First-principles data

## Fm-3m TaC(100) on P212121 Ag2SiO3(001)
r²SCAN+rVV10 results
d_min (film–substrate): 1.97 Å
interface dipole potential: -0.35 eV

## a-Dy0.9Si0.1O1.55/4H-SiC insulator-semiconductor interface
dielectric-dependent PBE0 results
remark: a learned potential made the glass; 4f levels left out
calculated insulator band gap: 5.625 eV

## Pm-3m LaAlO3(110) on Fm-3m Ni(100)
r²SCAN+rVV10 results
remark: this method missed its lab check
normal component of the film's electronic dielectric tensor: 4.47

## LaScO3(001) with a Ti(0001) overlayer
r²SCAN+rVV10 results
remark: this method failed a lab check: a work of adhesion's change between two substrates
interfacial work of separation: 2.40 J m-2
W_ad (capped at 2γ_metal): 2.40 J m-2
contact angle: 90 degrees

## monolayer In2Se3-oct stacked on monolayer PtSe2
r²SCAN+rVV10 with HSE06 band edges results
remark: this method failed a lab check: barrier for holes
valence band offset E_v(PtSe2) − E_v(In2Se3-oct): 0.941 eV

## SrZrxHf1−xO3 (x = 0.75)/SrZrO3 interface (substrate: SrZrO3(001))
a dielectric-dependent hybrid + spin-orbit coupling results
valence band offset E_v(SrZr0.75Hf0.25O3) − E_v(SrZrO3): -0.002 eV
calculated E_g(SrZr0.75Hf0.25O3): 6.027 eV
calculated E_g(SrZrO3): 5.925 eV

## tungsten carbide-structured TaN(10−10) with a K(110) overlayer
r²SCAN+rVV10 results
interfacial work of separation: 1.17 J m-2
W_ad (capped at 2γ_metal): 0.26 J m-2
contact angle: 0 degrees
interfacial distance: 2.49 Å

## LaCu2 on top of AlN(000-1)
r2SCAN results
interface energy: 1.37 J m-2

## Ru2Si on ZnO(0001)
r²SCAN with HSE06 band edges results
remark: this method failed its lab check
n-type Schottky barrier height: -0.55 eV
p-type Schottky barrier height: 3.05 eV

## a-Nb0.9B0.1O2.4/4H-SiC insulator-semiconductor interface
dielectric-dependent PBE0 results
remark: a learned potential made the glass
calculated insulator band gap: 5.330 eV

## Fm-3m RbH(100) on P63/mmc CuScO2(10-10)
r²SCAN+rVV10 results
interfacial work of separation: 0.39 J m-2
d_min (film–substrate): 1.59 Å
interface dipole potential: -1.68 eV

## R-3 MnTiO3(0001) on Fm-3m SnTe(111)
r²SCAN+rVV10 results
interfacial work of separation: 0.57 J m-2
d_min (film–substrate): 2.36 Å
interface dipole potential: -0.80 eV